Simulation summary

Formula & Symmetry & Functional & Heat of formation [eV per atom] \\
\hline
F6 K2 La1 Rb1 & R3, #146 & r²SCAN & -3.51 \\